Computed values

Ge5SiN8 in I-4 was studied in PBE (remark: doubtful), where its directionally averaged hole effective mass (harmonic mean) equals 1.458 m_e. ZrSi2O6 in C222 (+2.4% biaxial strain in the (001) plane, other dimensions held) was studied in LDA (remark: doubtful), where its directionally averaged hole effective mass (harmonic mean) equals 2.321 m_e. Hf₃SnO₈ in I4̄2m was studied in PBE, where its directionally averaged hole effective mass (harmonic mean) equals 1.575 m_e. LiCuCl2 in R-3m (at 12 GPa) was studied in r²SCAN+D3(BJ), where its directionally averaged hole effective mass (harmonic mean) equals 1.314 m_e.